Calculated properties

At the DFT-r2SCAN level, Ba2CuTaTe5 (P-1) shows a formation energy per atom of -1.05 eV per atom. According to r2SCANh, tetragonal CuRh2O4 has a calculated smallest direct band-gap energy Eg,dir of 1.03 eV, a mass density of 7.38 g/cm^3 and a decomposition energy ΔEd (compound minus competing phases) of 17 meV per atom. According to r2SCAN+rVV10, KHgSn (C2/m) has a bulk modulus of 29 GPa. At the r2SCAN+U level, KSr2Ti2OsO9 (P21/m) shows a site magnetic moment (max.) of 1.07 μ_B, a μ_0M_s of 0.00 T and an E(lowest non-FM order) − E(FM) of -261 meV per magnetic atom.